Crystal, Symmetry, System, Method, Remark, Result
MgScZn3, P21/m, "neutral Mg-on-Zn antisite (3-fold site), 40-atom cell", DFT (LDA), -, density of states within about 0.4 eV of the Fermi level 0.526 states/eV per atom
tetragonal La₂Ni₄SbAs₃, P-4m2, "Ga_Sb center, substituted fraction x = 1/4", DFT (r2SCAN), -, density of states within about 0.4 eV of the Fermi level 0.540 states/eV per atom
orthorhombic TaNbZn₆, Pmm2, -, r2SCAN+D3(BJ)-ATM+SOC, -, density of states within about 0.4 eV of the Fermi level 0.512 states/eV per atom
Co3Pt2Pd2Ni, P-4m2, "Al substituting for Co (site 3 of 3), 1 in 12", DFT (PBEsol), -, density of states within about 0.4 eV of the Fermi level 1.216 states/eV per atom; spin polarisation near the Fermi level -56.71 %; net spin moment of the cell 28.46 μB; largest spin moment on one atom 1.941 μB
tetragonal Mn₃Fe₃Pt₂Ni₂, P4mm, "Al_Fe center (next to 8 Fe and 4 Mn), doped with 16.7% aluminum", AM05, -, density of states within about 0.4 eV of the Fermi level 0.944 states/eV per atom; spin polarisation near the Fermi level -9.23 %; net spin moment of the cell 35.22 μB; largest spin moment on one atom 3.405 μB
MgSc2Zn, P4mm, "Al substituting for Zn, 1 in 8", DFT (LDA), -, density of states within about 0.4 eV of the Fermi level 0.976 states/eV per atom
tetragonal Hf₄NiSi, P4/mcc, "Hf_Ni (q = 0) center, 24-atom host supercell", v2-sregTM, -, density of states within about 0.4 eV of the Fermi level 0.918 states/eV per atom
hexagonal LaFe₃Ge₂, P6₃/mmc, "Oᵢ (q = 0) center, 36-atom host supercell", hybrid DFT (HSE06), doubtful: the cell's symmetry or starting geometry may have kept it from a lower structure, density of states within about 0.4 eV of the Fermi level 0.386 states/eV per atom
hexagonal Co₃Si, P6₃/mmc, -, HISS, -, density of states within about 0.4 eV of the Fermi level 0.451 states/eV per atom
trigonal TiMo₃Si₂C₆, P3m1, "Zr_Ti center, substituted fraction x = 1/4", hybrid DFT (HSE06), -, density of states within about 0.4 eV of the Fermi level 0.270 states/eV per atom
Ca4Al3Si, Pmm2, "neutral Al interstitial, 32-atom cell", hybrid DFT (HSE06), -, density of states within about 0.4 eV of the Fermi level 0.391 states/eV per atom
Cr5B2P, Fmmm, -, DFT (LDA), -, density of states within about 0.4 eV of the Fermi level 1.023 states/eV per atom
cubic Sc₈MgZn₃Ga₄, Pm-3m, -, DFT (PBEsol), -, density of states within about 0.4 eV of the Fermi level 0.655 states/eV per atom; energy of mixing from Sc2ZnGa and Sc2MgGa in the Fm-3m structure -0.011 meV/atom
orthorhombic Ta₅Mo₃, Pmm2, "Nb_Mo center (next to 2 Mo and 6 Ta), substituted fraction x = 1/12", hybrid DFT (HSE06), -, density of states within about 0.4 eV of the Fermi level 0.772 states/eV per atom
orthorhombic HfNb₂B₄, Immm, -, SCAN, -, density of states within about 0.4 eV of the Fermi level 0.169 states/eV per atom
trigonal FeCo₈Ni₃, P-31m, "Co_Ni (q = 0) center (site 2 of 2), 36-atom host supercell", DFT (r2SCAN), -, density of states within about 0.4 eV of the Fermi level 0.792 states/eV per atom; spin polarisation near the Fermi level -63.36 %; net spin moment of the cell 58.62 μB; largest spin moment on one atom 2.823 μB
tetragonal MgTiZn₆, P4/mmm, "Ca_Mg center, substituted fraction x = 1/4", hybrid DFT (HSE06), -, density of states within about 0.4 eV of the Fermi level 0.491 states/eV per atom
triclinic SrMg₁₁Pt, P-1, "Pt_Mg (q = 0) center (next to 8 Mg and 2 Pt), 26-atom host supercell", LAK, -, density of states within about 0.4 eV of the Fermi level 0.456 states/eV per atom
orthorhombic Ti₆Ru₅Ir, Immm, -, MS-PBEl, -, density of states within about 0.4 eV of the Fermi level 0.442 states/eV per atom
monoclinic YRuAl₁₁, C2/m, "Lu_Y center, substituted fraction x = 1/4", SOGGA, -, density of states within about 0.4 eV of the Fermi level 0.419 states/eV per atom
rhombohedral Mg₄Au₂Zn, R-3m, "V_Au (q = 0) center, 28-atom host supercell", hybrid DFT (HSE06), -, density of states within about 0.4 eV of the Fermi level 0.287 states/eV per atom
tetragonal MoRu₄Al₃, P4/mmm, "Al_Ru (q = 0) center, 32-atom host supercell", DFT (r2SCAN), "doubtful: the average over energy may be far from the value at the Fermi level itself, and can even change the other way", density of states within about 0.4 eV of the Fermi level 0.308 states/eV per atom
orthorhombic Cr₂NiB₂, Immm, "Co_Ni center, substituted fraction x = 1/7", DFT (PBEsol), -, density of states within about 0.4 eV of the Fermi level 0.648 states/eV per atom
RhPt3Zn4, P4/mmm, "Mg substituting for Zn, 1 in 16", hybrid DFT (HSE06), -, density of states within about 0.4 eV of the Fermi level 0.165 states/eV per atom
tetragonal WCrCo₂, P4/mmm, -, r2SCAN+SOC, -, density of states within about 0.4 eV of the Fermi level 0.786 states/eV per atom
orthorhombic Hf₅TaRu₆, Immm, "V_Hf (q = 0) center (site 3 of 3), 24-atom host supercell", HSE12s, -, density of states within about 0.4 eV of the Fermi level 0.182 states/eV per atom
tetragonal ZrTiFe₂, P4/mmm, "titanium-site vanadium, substituted fraction x = 1/8", DFT (PBEsol), -, density of states within about 0.4 eV of the Fermi level 0.773 states/eV per atom
monoclinic CoNi₇Ge₄, Pm, "V_Ge (q = 0) center (site 2 of 4), 24-atom host supercell", r2SCAN+rVV10, -, density of states within about 0.4 eV of the Fermi level 0.696 states/eV per atom
hexagonal Ti₂WMoTe₈, P-6m2, "V_Te (q = 0) center (site 1 of 4), 48-atom host supercell", r2SCAN+rVV10, -, density of states within about 0.4 eV of the Fermi level 0.281 states/eV per atom
rhombohedral Hf₃Zr₄N₇, R3, "O_N center (site 2 of 3), substituted fraction x = 1/14", DFT (PBEsol), -, density of states within about 0.4 eV of the Fermi level 0.326 states/eV per atom
orthorhombic Ta₄IrC₂, Cmcm, -, HSEsol, -, density of states within about 0.4 eV of the Fermi level 0.392 states/eV per atom
orthorhombic MnPdPt₃Zn₃, Pmmm, -, DFT (PBEsol), -, density of states within about 0.4 eV of the Fermi level 0.286 states/eV per atom; spin polarisation near the Fermi level -4.84 %; shear modulus (Hill average) 74.15 GPa; Young's modulus (Hill average) 197.0 GPa; highest zone-centre vibration of the computed cell 229.8 cm⁻¹; largest spin moment on one atom 3.828 μB